Calculated properties

With GGA-PBEsol, we obtain for monoclinic Cs2SrMg2S4 (#12) a lowest optical phonon at the zone centre (negative if imaginary) of 39.07 cm⁻¹, a mean electronic relative permittivity of 4.070 and a long-wavelength refractive index (mean over directions) of 2.017. Calculations on tetragonal CdAgCu (#107) with GGA-PBEsol yield a phonon-limited resistivity at 300 K of 5 μΩ cm. With PBEsol on HSE06 bands with spin–orbit coupling, we obtain for tetragonal ordered Ge0.5Si0.5C (#115) (at 5 GPa) an electron mobility at 300 K (along c) of 2325 cm²/(V s). Calculations on tetragonal LiAlI4 (#82) with r²SCAN yield a lattice constant a of 6.552 Å, a lattice constant c of 11.56 Å, a density of 3.624 g/cm³, a mean distance to the nearest neighbour of 2.596 Å and a mean distance from Al to its 4 nearest neighbours of 2.557 Å. Calculations on tetragonal TiNbAgAl5 (#123) (on the lattice of TiNbCuAl5) with GGA-PBEsol yield a density of states within about 0.2 eV of the Fermi level of 0.756 states/eV per atom. With r²SCAN, we obtain for tetragonal Cs2ZnF5 (#123) (-2% biaxial strain in the (001) plane) (remark: without LO-TO splitting) a highest zone-center phonon frequency of 483 cm-1. Calculations on Ag2CuRu (I-4m2) with WC yield a net magnetic moment of 0.4 μB/atom. Calculations on orthorhombic ordered Mg0.2Cd0.8S0.4Se0.6 (#44) (+3% biaxial strain in the (001) plane) with GGA-PBEsol yield an energy relative to the unstrained cell of 6.069 meV/atom and a mean in-plane stress, positive in tension of 1.209 GPa. With GGA-PBEsol, we obtain for rhombohedral ordered Ga0.6Al0.4P0.6Sb0.4 (#160) an elastic constant C33 of 139.8 GPa, an elastic constant C44 of 33.60 GPa, a Poisson's ratio (Hill average) of 0.265, a Vickers hardness (empirical estimate) of 5.672 GPa, a longitudinal speed of sound in a polycrystal of 5.262 km/s and a transverse speed of sound in a polycrystal of 2.976 km/s. With GGA-PBEsol, we obtain for monoclinic ordered ZnSnP1.5As0.5 (#5) a lattice constant a of 12.73 Å, a lattice constant b of 5.668 Å, a lattice constant c of 5.681 Å, a density of 4.854 g/cm³, a mean distance to the nearest neighbour of 2.410 Å and a β of the conventional cell of 116.5 °. Calculations on La3ZnIn2 (P4/mmm) (+2.25% biaxial strain in the (001) plane, other dimensions held) with PET-MAD-S 1.6 (machine-learned potential) yield an energy relative to the unstrained cell of 6.971 meV/atom and a mean in-plane stress, positive in tension of 1.639 GPa. With HSE12s, we obtain for tetragonal MgCdPbZnSe4 (#82) (+1% uniaxial strain along [110]) a calculated smallest direct gap of 2.807 eV. With GGA-PBEsol, we obtain for triclinic ordered Sr2.5Ca1.5RuN4 (#1) (remark: doubtful: the cell and its end members may not have kept one structure) an energy of mixing from Ca4RuN4 and Sr4RuN4 in the P-1 structure of 3.382 meV/atom. Calculations on KCoO2 (P4/nmm) with HISS (remark: not the ground state; without LO-TO splitting) yield a highest zone-center phonon frequency of 849 cm-1. With HSE, we obtain for Ca2Co4Si2GeSb (Amm2) a formation energy of -0.3 eV/atom. With HSE, we obtain for tetragonal TiLi (#129) a volume of 19 Å³/atom. Calculations on orthorhombic ordered Al1.5Ga0.5SbBi (#42) (-3% uniaxial strain along [010], other dimensions held) with GGA-PBEsol yield a lowest optical phonon at the zone centre (negative if imaginary) of 40.90 cm⁻¹. Calculations on rhombohedral ordered AlP0.5As0.5 (#160) with PBEsol on HSE06 bands with spin–orbit coupling yield an electron mobility at 300 K (mean over directions) of 488.1 cm²/(V s), an electron mobility at 300 K (in the basal plane) of 491.5 cm²/(V s), an electron mobility at 300 K (along c) of 481.2 cm²/(V s), an electron mobility at 300 K (in the strained plane, on average) of 491.5 cm²/(V s) and an electron mobility at 300 K (normal to the strained plane) of 481.2 cm²/(V s). With HSE, we obtain for triclinic LuMoO4Br (#2) (-0.8% uniaxial strain along [001]) (remark: without LO-TO splitting) a highest zone-center phonon frequency of 991 cm-1. With PET-OMat-S (machine-learned potential), we obtain for hexagonal BaCuAs (#187) (on the lattice of BaPdAs) (remark: without LO-TO splitting) a highest zone-center phonon frequency of 152 cm-1. Calculations on monoclinic ordered Mg0.75Zn0.25Se (#8) with PBEsol+U yield a calculated band gap of 2.1 eV. Calculations on tetragonal LiCu2BiS4 (#121) with r²SCAN yield a lowest optical phonon at the zone centre (negative if imaginary) of 71.06 cm⁻¹. With vdW-DF2, we obtain for tetragonal LiTlS (#129) a lowest optical phonon at the zone centre (negative if imaginary) of 22.00 cm⁻¹. With PET-OMat-S (machine-learned potential), we obtain for TiNbMo6 (P4/mmm) an elastic constant C44 of 61.46 GPa, a Poisson's ratio (Hill average) of 0.344, a longitudinal speed of sound in a polycrystal of 5.923 km/s, a transverse speed of sound in a polycrystal of 2.885 km/s and an elastic Debye temperature of 382.8 K.